DFT results

| formula | space group | case | method | remark | result |
|---|---|---|---|---|---|
| methylated a-SiO2 (SiOCH model) with 2.8 Si-CH3 and 1.4 OH per nm² | - | (3-aminopropyl)triethoxysilane adsorbed, 1.45 nm² supercell | transition-state theory on r2SCAN+rVV10 | not checked against measurements; one patch of a glass that a learned potential made; the slab may have a lower form | Arrhenius activation energy for molecular desorption (250 °C) 1.30 eV; log10(ν_des / s⁻¹) for desorption of the intact molecule at 250 °C 20.9; log10 of the first-order rate constant for molecular desorption in s⁻¹ at 150 °C 5.4; log10 of the first-order rate constant for molecular desorption in s⁻¹ at 250 °C 8.4; log10 of the first-order rate constant for molecular desorption in s⁻¹ at 350 °C 10.4; log10 of the first-order rate constant for molecular desorption in s⁻¹ at 450 °C 11.8 |
| the Σ17 (223)[1-10] symmetric tilt grain boundary in rock-salt MgO | - | - | r²SCAN | not checked against measurements | γGB 2.396 J m-2; BFV (boundary free volume per unit area) 0.49 Å |
| alpha-alumina | - | N interstitial defect (N_i), net charge -3 per defect, number density 1 x 10^20/cm^3, scattering by free charge carriers excluded | r2SCAN + T-matrix and Boltzmann transport | this method missed its lab check on dopants that give free carriers; the defect's scattering is probably a little low | lattice thermal conductivity perpendicular to the c axis at 300 K 28.3 W/(m·K); lattice thermal conductivity along the c axis at 300 K 28.5 W/(m·K) |
| isolated neutral S–Kr diatomic system | - | putative electronic ground state | scalar-relativistic r2SCAN | - | highest occupied molecular orbital energy at a separation of 0.2 Å -3.34 eV; highest occupied molecular orbital energy at a separation of 0.25 Å -4.39 eV; highest occupied molecular orbital energy at a separation of 0.3 Å -5.91 eV; highest occupied molecular orbital energy at a separation of 0.35 Å -4.57 eV; highest occupied molecular orbital energy at a separation of 0.4 Å -3.75 eV; highest occupied molecular orbital energy at a separation of 0.45 Å -2.98 eV |
| Rh(CH2CHCH2)3 + SiH(CH3)3 → RhH(CH2CHCH2)2 + Si(CH2CHCH2)(CH3)3 (gas-phase ligand exchange) | - | - | PBE0-D3(BJ)//ωB97X-D3(BJ) | not checked against measurements | H(TS) − H(separated reactants) at 298 K on the singlet (S = 0) surface 119.3 kJ mol⁻¹ |
| clean Ru(0001) surface | - | reaction OctPO3H2 → C8H18O3P* + H* (by C-H scission; OctPO3H2 = octylphosphonic acid), 1.57 nm² supercell | r2SCAN+rVV10 | crowded by its periodic images | Bader charge on the reacting Ru atom in the transition state 0.00 e; Bader charge on the reacting C atom in the transition state -0.89 e; Bader charge on the reacting H atom in the transition state 0.01 e |
| the gas-phase dissociative ionization e⁻ + Nb(O)Me → NbO⁺ + CH3 + 2 e⁻ | - | - | PBE0-D3(BJ)//ωB97X-D3(BJ) | not checked against measurements | reaction threshold energy from thermochemistry at 0 K 9.76 eV |
| gas-phase dissociative ionization e⁻ + MoOCl(OtBu) → MoO(OtBu)⁺ + Cl + 2 e⁻ | - | - | PBE0-D3(BJ)//ωB97X-D3(BJ) | not checked against measurements | reaction threshold energy from thermochemistry at 0 K 11.78 eV |
| gas-phase dissociative electron attachment e⁻ + Ir(hfac)(C2H4) → Ir(C2H4) + hfac⁻ | - | hfac: hexafluoroacetylacetonato | B2GP-PLYP-D3(BJ)//ωB97X-D3(BJ) | not checked against measurements | reaction threshold energy from thermochemistry at 0 K -0.05 eV |
| first transition structure for hydrolytic Si–O bond scission aided by NH3 in Si(OSiH3)(OH)2-OSiH3 (a molecular model of SiO2) in aqueous medium | - | 3 further explicit waters, etchant at 1 mol/L, associative path; at this point: Si-O forms and H transfer | ωB97M-V/SMD//B3LYP-D4 | - | Si(central)–O(leaving) Wiberg index 0.65; IAO charge on the central Si atom 1.85 e; partial charge on the leaving oxygen from intrinsic atomic orbital analysis -1.03 e; Wiberg bond index of the forming Si–O bond 0.40 |
| iridium monosilicide | Pnma | V_Ir–N complex, 3 Si and 1 Ir around the nitrogen atom | r²SCAN | not checked against measurements | ZPE-uncorrected E_bind(N_i–vacancy) with attraction taken as positive 1.69 eV; interstitial N–vacancy binding energy including zero-point energy (positive = attractive) 1.70 eV |
| diamond-cubic germanium | Fd-3m | substitutional Bi (Bi_Ge), experimental lattice constants, q = +1 | r²SCAN | such values missed their lab check; one k-point can split like atoms by about 0.3 eV | initial-state Ge 2p core-level shift (CLS) in binding energy vs. pristine bulk, mean over 4 atoms 2.7 Å from the defect centre 0.40 eV; initial-state Ge 2p core-level shift (CLS) in binding energy vs. pristine bulk, mean over 11 atoms 4.1 Å from the defect centre 0.22 eV |
| Si(001)-2×1 with adsorbed H on all spectator sites | - | band of the antisymmetric Si-H stretch of SiH2 bonded to Cl and Sn (one mode per cell) at the reacting site after the step SiH2Cl2(g) → SiH2Cl* + Cl* (at the two atoms of one dimer (bare Si and bare Sn)), cell area 2.4 nm² | rev-vdW-DF2 | the product may have lower forms | d_avg of the bonds involved in the stretching mode 1.494 Å |
| gas-phase dissociative ionization e⁻ + n-C4F9 → CF3CF2CF2CF⁺ (rearranged) + F + 2 e⁻ | - | parent molecule: nonafluorobutyl radical | B2GP-PLYP-D3(BJ)//ωB97X-D3(BJ) | not checked against measurements | reaction threshold energy from thermochemistry at 0 K 14.17 eV |
| nitrogen atom adsorbed on the (111) surface of platinum | - | weakest-bound of 2 N_ads per cell (4.2 nm⁻²), lowest-energy site, the rest coadsorbed | rev-vdW-DF2 | metastable, as a structure with two adatoms bonded lies lower | N height above the topmost atoms of the clean surface 1.16 Å; N–Pt nearest-neighbour distance 1.95 Å; nearest-neighbor N–N distance between this atom and the rest of the layer 4.27 Å; net Bader charge of N -0.53 e |
| AlN(0001), with NH2 on three in four of the top Al atoms and NH3 on the rest | - | etch step *Al + *NH2 + HF(g) → *Al-F + NH3(g) (HF turning NH2 into NH3), 1.00 nm² cell | HSE06-D3(BJ)//r2SCAN+rVV10 | one edge is a state of the slab's back; the polar slab has an unscreened field; the saddle covers only a later part of the step | calculated Eg of the thin slab at the TS, surface states included 3.17 eV |